At the r2SCAN+rVV10 level, Sr2AuTe (R-3m) shows a formation energy of -1.3 eV/atom. At the r²SCAN level, the Ti₂Nb₃Cu₂ (001) surface (I4/mmm, tetragonal) shows a work function of 4.5 eV. At the r²SCAN level, BaSrGa3 (Cmcm) shows a bulk modulus of 29 GPa. According to r²SCAN, Ag₂InGaTe₄ (I4̄, tetragonal) has a shear modulus of 16 GPa and a Young's modulus of 42 GPa. According to PBEsol, Ca₅Sm₂Rh (P2₁/m, monoclinic) has a bulk modulus of 22 GPa. According to PBEsol, Ti₃Pt₂AuO (Fd3̄m, cubic) has a bulk modulus of 211 GPa. According to r²SCAN, Na₂Pt₃P (R3̄m, rhombohedral) has a volume of 16 Å³/atom. According to r²SCAN, the (101̄2) face of Rb₂W₃O₉(SeO₃) (P6₃, hexagonal) (remark: perhaps lowered by a distortion) has a surface energy of 0.5 J/m2. At the Meep, on r2SCAN level, TaMo₄N₃ (P6̄m2, hexagonal) shows a wire-grid extinction ratio at 365 nm of 42.3 dB and a wire-grid transmittance at 365 nm of 62 %. According to PBEsol, the Mo₂SiAs (112̄2) surface (P6̄m2, hexagonal) has a work function of 4.4 eV. According to r2SCAN+rVV10, TlAgBi₂SnSe₂S₃ (R3m, rhombohedral) has a density of 7.23 g/cm³ and an energy above competing phases of 32 meV/atom. At the perturbation theory (r2SCAN+U) level, Mg₆NiO₈ (Fm3̄m, cubic) shows an electronic permittivity, as AMSET was given it of 3.7. At the r²SCAN level, NaGaSi3As2 (R3m) shows a density of 3.54 g/cm³, an energy above competing phases of 43 meV/atom and a cohesive energy of 3.64 eV/atom. According to LDA, FeBe₄B (R3m, rhombohedral) has a formation energy of -0.2 eV/atom. According to r2SCAN, from the Fermi surface, Mo₂F (P3̄m1, trigonal) has a mean plasma frequency of 7.44 eV. According to HSE06, HgAs2 (P41212) has a theoretical band gap of 0.7 eV.